{"compound": "α-quartz silicon dioxide", "space_group": "P3221", "system": "osmium replacing silicon (OsSi), net spin 2 μB at charge 0 and 3 μB at charge -1, in a metastable form at charge 0", "method": "HISS", "remark": "this method missed its lab check", "acceptor ionization energy (0/1-) [eV]": 5.15, "(0/1-) acceptor level below the conduction band [eV]": 3.82}
{"compound": "cubic yttria", "space_group": "Ia-3", "system": "ruthenium at an interstitial site (Ru_i)", "method": "r2SCAN with HSE06 band edges", "remark": "a lower state may be missing; less sure for a partly filled d or f shell; a charge may not be stable; an unsure finite-size correction; the carriers may be the host's own; the host's gap may be too narrow", "(5+/4+) transition level above the valence band [eV]": 0.22, "(5+/4+) transition level below the conduction band [eV]": 5.43}
{"compound": "substitutional Hf on the Mo site in freestanding 2H-MoS2 monolayer", "method": "r2SCAN+rVV10 + SOC", "remark": "such values missed their lab check", "(1-/2-) double acceptor level above the valence band [eV]": 1.66, "(1-/2-) double acceptor level below the conduction band [eV]": 0.07, "(-1/-2) transition level referenced to vacuum [eV]": -4.47}
{"compound": "an extra Ir atom in amorphous SiO2", "system": "mean over cells' lowest sites", "method": "PBEsol on r2SCAN geometries", "remark": "not checked against measurements; a learned potential made the glass", "acceptor ionization energy (0/1-) [eV]": 3.57}
{"compound": "rhombohedral perovskite LAO", "system": "oxygen vacancy paired with an oxygen vacancy (VO–VO), in its lowest form at each charge", "method": "DD-r2SCAN", "remark": "not checked against measurements", "(1+/0) donor level above the valence band [eV]": 4.51}
{"compound": "monoclinic HfO2", "space_group": "P21/c", "system": "F on O's site, in its lowest form at each charge", "method": "HSEsol", "remark": "not checked against measurements", "(1+/0) donor level above the valence band [eV]": 5.53, "dε(+1/0)/dP, referenced to the VBM [meV/GPa]": 23, "∂(E_CBM − ε(+1/0))/∂P [meV/GPa]": -12}
{"compound": "3C-silicon carbide", "system": "gold replacing carbon (AuC)", "method": "r2SCAN with HSE06 band edges", "remark": "spin-orbit coupling matters here, and is left out; less sure for a partly filled d or f shell; an unsure finite-size correction", "(3+/2+) triple donor level above the valence band [eV]": 1.34, "(3+/2+) triple donor level below the conduction band [eV]": 0.88}
{"compound": "bromellite (beryllia)", "system": "nitrogen replacing oxygen (NO)", "method": "r2SCAN with HSE06 band edges", "remark": "the host's gap may be too narrow; this method missed its lab check", "(2+/1+) double donor level above the valence band [eV]": 0.86, "(2+/1+) double donor level below the conduction band [eV]": 8.70, "(1+/0) donor level above the valence band [eV]": 1.43, "donor ionization energy (1+/0) [eV]": 8.13, "acceptor ionization energy (0/1-) [eV]": 2.84, "(0/1-) acceptor level below the conduction band [eV]": 6.72}
{"compound": "β-Si3N4", "space_group": "P63/m", "system": "S on N's site, in its lowest form at each charge", "method": "DD-r2SCAN", "remark": "a doubtful state; its two charges lie on unlike sites or axes; not checked against measurements", "(1-/3-) transition level above the valence band [eV]": 5.35, "dε(-1/-3)/dP, referenced to the VBM [meV/GPa]": -24, "∂(E_CBM − ε(-1/-3))/∂P [meV/GPa]": 38}
{"compound": "ZrO2 (zirconium dioxide)", "space_group": "P42/nmc", "system": "cobalt at an interstitial site (Co_i)", "method": "DD-RSH-CAM", "remark": "a lower state may be missing; less sure for a partly filled d or f shell; this method missed its lab check", "(1+/1-) transition level above the valence band [eV]": 6.07, "(1+/1-) transition level below the conduction band [eV]": 0.60}
{"compound": "wurtzite aluminum nitride", "system": "nitrogen vacancy paired with magnesium replacing aluminum (VN–MgAl), in its lowest form at each charge", "method": "hybrid DFT (HSE06)", "remark": "not checked against measurements", "(2+/1+) double donor level above the valence band [eV]": 1.23, "dε(+2/+1)/dP, referenced to the VBM [meV/GPa]": -28, "∂(E_CBM − ε(+2/+1))/∂P [meV/GPa]": 72}
{"compound": "diamond-cubic Ge", "space_group": "Fd-3m", "system": "Au on Ge's site, net spin 0 μB at charge +1 and 1 μB at charge 0", "experimental value": "Ge (Fd-3m): defect level above the valence band = 0.05 eV (for Au, donor, substitutional), defect level below the conduction band = 0.62 eV (for Au, 300 K, donor)", "method": "DFT (r2SCAN)", "remark": "the spin is unsure; depends on the cell's size; this method missed its lab check", "(1+/0) donor level above the valence band [eV]": 0.05, "donor ionization energy (1+/0) [eV]": 0.39}